Simulation summary

## CrTi2NbN4 (#160)
DFT (PBEsol) results
total magnetic moment per atom: 0.24 μB per atom

## Co2Ru4Ni6Cu3 (C2/m), -2.25% uniaxial strain along [010], other dimensions held
HSE06 hybrid DFT results
remark: doubtful: the run may have ended in a false, metastable or unconverged electronic or spin state
total magnetic moment per atom: 0.69 μB per atom

## Ru4FeAl3 (#123), uniaxial [001] strain of -1.5%
r2SCAN meta-GGA results
total magnetic moment per atom: 0.00 μB per atom

## CoSi4O10 (#130)
HSE06+D3 results
total magnetic moment per atom: 0.20 μB per atom

## RhSeSO8 (Cm)
r²SCAN+D3(BJ) results
total magnetic moment per atom: 0.09 μB per atom

## Fe5PtPdNi (#38)
r2SCAN meta-GGA results
total magnetic moment per atom: 1.99 μB per atom

## MnCo7 (#225), P = 6 GPa
DFT (PBEsol) results
total magnetic moment per atom: 1.38 μB per atom

## CrAsSe4 (#12), collinear up-up-down state
r²SCAN+rVV10 results
total magnetic moment per atom: 0.13 μB per atom

## LuNiF5 (#15)
DFT (PBEsol) results
total magnetic moment per atom: 0.29 μB per atom

## Ti3Co5 (#65), uniaxial [001] strain of -0.5%
BEEF-vdW results
total magnetic moment per atom: 0.10 μB per atom

## AuCuFe2O4 (P-6m2)
DFT (PBEsol) results
remark: doubtful: it relaxed to a cell whose proportions differ from the given one's by over 8%
total magnetic moment per atom: 0.26 μB per atom

## CoPt2Cu5 (#139), in the unit cell of CoPt2Ni5
DFT (PBEsol) results
remark: doubtful
total magnetic moment per atom: 0.17 μB per atom

## Fe3Co2 (#164), ε_biax = -3% in the (0001) plane
BEEF-vdW results
total magnetic moment per atom: 2.25 μB per atom

## Fe2AsTe (#194)
DFT (PBEsol) results
total magnetic moment per atom: 0.52 μB per atom

## GdAlH6 (#166)
HSE06 hybrid DFT results
total magnetic moment per atom: 0.88 μB per atom

## TbCuC2 (#38)
HSE06 hybrid DFT results
total magnetic moment per atom: 1.52 μB per atom